DFT results

We ran LDA on Hf_Ta (next to 2 As and 4 P) in Ta2AsP [Imm2] (25% Hf) (remark: doubtful) and found that its electronic DOS in a window of about ±0.4 eV centered on the Fermi energy is 0.408 states/eV per atom.